First-principles data

| compound | space group | method | density of electronic states g(E) within roughly 0.2 eV on either side of the Fermi level [states/eV per atom] |
|---|---|---|---|
| Sc₂HfSe₄ | No. 65 | r2SCAN | 0.476 |